Computed values

At the r²SCAN+U+rVV10 level, Cr₂O₇Si₂ [C2/m, monoclinic] shows a net magnetic moment μ of 0.0 μ_B/atom.
According to Meep, on r²SCAN with the gap of HSE06, CoSb2O4 [P42/mbc] has a wire-grid polarisation extinction ratio for 248 nm light of 7.6 dB and a wire-grid polarizer transmittance at 248 nm of 76 %.
According to HSE06, Bi₂In₄Se₉ [P3̄c1, trigonal] has a net magnetic moment μ of 0.0 μ_B/atom.
At the r2SCAN level, C₂GaHf₃ [P6₃/mmc, hexagonal] shows a compression modulus of 170 GPa.
At the r2SCAN level, perovskite gadolinium orthogallate shows a density ρ of 8.14 g cm⁻³, an energy above the lowest-energy combination of other phases of 24 meV/atom and a cohesive energy of the solid of 6.02 eV per atom.
According to HSE06, GaH₅Sr [Pnma, orthorhombic] has a computed min. direct gap of 4.74 eV and a computed energy gap including spin-orbit interaction of 4.60 eV.
According to r2SCAN, Fe₆MnSn [Cmmm, orthorhombic] has a computed band-gap energy of 0.0 eV.
According to r2SCAN, AsGePZn [I2₁2₁2₁, orthorhombic] has an ion-clamped dielectric constant (r²SCAN) of 11.80.
At the r2SCAN level, C₂NTa₄ [R3̄m, rhombohedral] shows a compression modulus of 295 GPa.
At the r²SCAN+rVV10 level, MgHg2ZnSe4 [I-4] shows a lattice thermal conductivity along the a axis at room temperature from the Boltzmann transport equation with r2SCAN of 0.58 W/m-K, a κ_ph(300 K) parallel to b from the Peierls–Boltzmann equation at the r²SCAN level of 0.58 W/m-K, a lattice thermal conductivity along the c axis at room temperature (BTE, r2SCAN) of 0.66 W/m-K, a cutoff MFP giving half of the total lattice thermal conductivity at room temperature by the BTE with the r2SCAN meta-GGA of 7.9 nm, a Tr(κ_L)/3 of the isotopically pure material at room temperature (BTE, r2SCAN functional) of 0.61 W/m-K and a relative weight of four-phonon processes in the scattering of heat-conducting phonons at room temperature (r2SCAN Boltzmann transport) of 42.2 %.
According to HSE06, Ta2AsS10 [P21212] has a HSE06 mean in-plane hole mass of 2.08 m_0.
According to r2SCAN, CaSiSr [P6̄2m, hexagonal] has an E_form of -0.5 eV per atom.
According to r2SCAN, AgCuZnSnTe4 [I-4] (carriers: holes, per-atom: 0.1) has a superconducting T_c at 0.1 holes/atom (r2SCAN) of 0.0 K, an anisotropic T_c at a doping of 0.1 holes per atom (r2SCAN) of 0.0 K, an EPC constant λ at a p-type doping level of 0.1 holes/atom (r2SCAN) of 0.22 and a logarithmic average frequency of the Eliashberg function α²F(ω) from r2SCAN with 0.1 doped holes per atom of 7.4 meV.
According to r²SCAN+rVV10, AlSiCN [Pmn21] has a net magnetic moment μ of 0.0 μ_B/atom.
According to r2SCAN, Al₃RuSc₂ [P6₃/mmc, hexagonal] (remark: the magnetic order is undecided) has a max. atomic moment of 0.13 μB, a saturation magnetization of 0.05 T, a magnitude of the spin polarization at the Fermi level of 21 % and a FM stabilisation energy against the most favourable competing order of 1 meV per magnetic atom.
At the HSE06, on the structure from r²SCAN, of the electrons alone, at long wavelengths level, CdCu₂GeS₃Te [Cm, monoclinic] shows a HSE06 birefringence of 0.126 and an index of refraction calculated with HSE06 of 2.771.
According to r2SCAN, SnYZr [P4/nmm, tetragonal] has a square root of the Fermi-surface average of v_F² of 3.41 10⁵ m/s, a plasma energy along the a direction of 3.06 eV, a plasma energy along the b direction of 3.06 eV and an ω_p (E ∥ c) of 1.42 eV.
At the r2SCAN level, N₃Sc₂Zr [Immm, orthorhombic] shows an ω_log (r2SCAN) of 44.9 meV, a λ_L (clean limit, r2SCAN) of 41 nm, a ξ_clean (r²SCAN) of 3729 nm and an electron–phonon coupling constant times mean square phonon energy in r2SCAN of 891 meV².
According to r2SCAN, stannite CdCu₂SiTe₄(001) surface has a surface energy of 0.3 J/m2.
According to r2SCAN, La2NiMnO6 [P21/c] has a net magnetic moment μ of 0.5 μ_B/atom. Experimentally, La2NiMnO6 (P21/c) has a saturation moment per atom of 0.496 μB (double perovskite, ceramic, low temperature).
According to r2SCAN, Co₅MgTi₄(110) surface [P4/mmm, tetragonal] has a surface energy of 2.2 J/m2.
According to r²SCAN+U, Cr₃NaO₈ [C2/m, monoclinic] has a V/N of 13 Å³/atom.
According to r²SCAN with the gap of HSE06, with independent particles, GdO₁₂Ta₄ [Pm, monoclinic] has a thin-film extinction coefficient (k) at λ = 365 nm of 0.13 and a refractive index n of the film at 365 nm of 2.07.
At the Boltzmann equation in r²SCAN level, Ba2WO5 [Pnma] shows a r2SCAN BTE coherent share of κ_lat at room temperature of 30.63 %, an anisotropy factor κ_lat(max)/κ_lat(min) at room temperature from the BTE with the r2SCAN meta-GGA of 2.17, a smallest eigenvalue of the κ_L tensor at room temperature (r2SCAN-BTE) of 1.05 W/m-K, a r2SCAN Boltzmann-equation mean phonon linewidth relative to frequency at room temperature of 4.25 % and a BTE-calculated mean phonon thermal conductivity κ_ph at room temperature using the r²SCAN functional of 1.49 W/m-K.